DFT results

According to rev-vdW-DF2, tetragonal B1 Cu1 S2 in I-42d has a volume of 14 Å³ per atom.
At the r²SCAN level, orthorhombic Mo1 V1 in Cmmm shows a heat of formation of -0.1 eV/atom.
At the PBEsol level, tetragonal Ca8 Ge1 P2 Sn1 in I4/mmm (at p = 1 GPa) (remark: without LO-TO splitting) shows a highest-frequency Γ mode without LO–TO splitting of 228 cm⁻¹.
According to PBEsol, full-Heusler HfPd2In has an incompressibility of 165 GPa.
According to PBEsol, Ru3Al5 in P-6m2 has a volume of 14 Å³ per atom.
According to MS1, stannite Cu2CdSiTe4 in I-42m has a heat of formation of -0.2 eV/atom.
According to rVV10, monoclinic Br4 Cd1 Nb1 in C2/m (remark: doubtful: it relaxed to a cell whose proportions differ from the given one's by over 8%) has a heat of formation of -0.9 eV/atom.
According to PBEsol, TiSiO4 in Cmmm has a volume of 9 Å³ per atom.